Calculated properties

Calculations on the (110) surface of W3Cr2 [P4/mmm] (4.3 Å film) with r2SCAN+rVV10 yield an average DOS within approximately ±0.2 eV of the Fermi level of 1.057 states/eV per atom.
With PET-OMat-S (machine-learned potential), we obtain for neutral antisite gold on the palladium sublattice (site 3 of 3) in Pd$_{5}$Au [C2/m, No. 12] (36-atom cell, Au-rich) a defect formation energy of -0.2 eV.
With r2SCAN, we obtain for the Sc$_{4}$Ge$_{2}$O (100) surface [I4/mmm, No. 139] (6.2 Å film) a calculated VBM–CBM gap of 0.0 eV.
Calculations on the Rb$_{2}$NaAs (10$\bar{1}$0) surface [P6$_{3}$/mmc, No. 194] (9.3 Å film) with LDA yield an electron work function of 2.4 eV.
With AM05, we obtain for Pd$_{2}$In$_{3}$ [P$\bar{3}$m1, No. 164] (remark: doubtful) an average DOS within approximately ±0.4 eV of the Fermi level of 0.324 states/eV per atom.
With MS-B86bl, we obtain for RhCoNiAl3 [P3m1] (remark: doubtful: it includes the strain energy of another functional's geometry) a ΔE$_{f}$ of -0.8 eV atom⁻¹.
Calculations on platinum replacing palladium (next to 2 Al, 7 Pd and 4 Sc) in Sc$_{2}$Pd$_{5}$Al [Pbam, No. 55] (1 in 20) with TM (remark: doubtful: it includes the strain energy of another functional's geometry) yield a ΔE$_{sub}$ of -0.5 eV.
With LDA, we obtain for the SrMg$_{2}$As$_{2}$ (10$\bar{1}$1) surface [P$\bar{3}$m1, No. 164] (13.5 Å film) (remark: doubtful: it includes the strain energy of another functional's geometry) a surface energy of 0.7 J m-2.
Calculations on the Pd$_{5}$Ni (110) surface [P4/mmm, No. 123] (5.8 Å film) with PBEsol yield a net magnetic moment μ of 0.4 μB per atom.
With PBEsol, we obtain for scandium replacing silver in silver tetracyanoborate [P$\bar{4}$3m, No. 215] (1 in 4) a total spin magnetic moment of the cell of 2 μ_B and a largest atomic spin magnetic moment of 0.519 μ_B.
Calculations on Sn$_{3}$Ge$_{8}$Si [Cm, No. 8] with r2SCAN yield an a-axis length of 15.46 angstrom, a b-axis lattice constant of 4.134 angstrom and a unit cell dimension c of 9.921 angstrom.
With PET-MAD-S 1.6 (machine-learned potential), we obtain for Ta$_{3}$VB$_{4}$ [Cm, No. 8] a polycrystalline transverse sound velocity of 4.073 km s⁻¹ and a Θ$_{D}$ (elastic) of 605.5 K.
With PBEsol, we obtain for tin replacing germanium in Mg$_{2}$Ir$_{5}$B$_{2}$Ge [P4/mbm, No. 127] (1 in 4) an average DOS within approximately ±0.4 eV of the Fermi level of 0.170 states/eV per atom.
With PET-MAD-S 1.6 (machine-learned potential), we obtain for LiRaAgAs$_{2}$ [F222, No. 22] a B$_{0}$ of 51 GPa.
With N12, we obtain for the YCu$_{4}$Zn$_{2}$ (100) surface [I4/mmm, No. 139] (15.9 Å film) an electron work function of 3.8 eV.
With HSE06, we obtain for BaCu$_{2}$Te$_{2}$ [Pnma, No. 62] a calculated VBM–CBM gap of 1.4 eV.